Compound; Symmetry; Functional; Remark; Result
Zr₁₅VO₃₂; P1, no. 1; r²SCAN+U; -; "modulus of rigidity 87.0 GPa; Young modulus 228 GPa; Poisson's ratio (μ) 0.31; mass per unit volume 5.69 g cm⁻³; hydrostatic bulk modulus 199 GPa; universal anisotropy 0.41"
AcAuSbH; P3m1, no. 156; r2SCAN; -; "avg. Bader vol. (Ac) 25.6 Å^3; avg. Bader vol. (Au) 25.4 Å^3; avg. Bader vol. (Sb) 31.8 Å^3; avg. Bader vol. (H) 7.2 Å^3"
Cr2Pt9Zn; P4/mmm; r2SCAN; -; computed energy gap 0.00 eV
Cs₂CeAg₂Se₄; C2/m, no. 12; r²SCAN+rVV10; -; "avg. Bader vol. (Cs) 36.8 Å^3; avg. Bader vol. (Ag) 20.5 Å^3; avg. Bader vol. (Ce) 19.6 Å^3; avg. Bader vol. (Se) 33.3 Å^3"
PdPt₃As; Cmcm, no. 63; r2SCAN; -; "As 4p PDOS per atom integrated over occupied states 3.3; normalized first moment of the occupied As 4p projected density of states about EF -5.92 eV"
Ni₅ZnAl₂; Cmmm, no. 65; r2SCAN; metallic, and in good metals electrons carry most of the heat; "electronic heat conductivity λe at 300 K by the Wiedemann–Franz–Lorenz law 59 W/m-K; ratio of bulk modulus to shear modulus 2.00; longitudinal elastic wave velocity (vl) 6.42 km s⁻¹; transverse wave speed cT 3.52 km s⁻¹; average speed of sound 3.92 km s⁻¹; θD 521 K; amorphous limit of the lattice thermal conductivity 1.5 W/m-K"
TiFeB₃; Cmcm, no. 63; r2SCAN; -; "single-crystal elastic constant C44 230 GPa; single-crystal elastic constant C55 229 GPa; single-crystal elastic constant C66 219 GPa"
Fr2KMn2F7; I4/mmm; HSE06; -; "computed lowest direct bandgap 4.73 eV; bandgap calculated with spin–orbit coupling (SOC) 4.70 eV"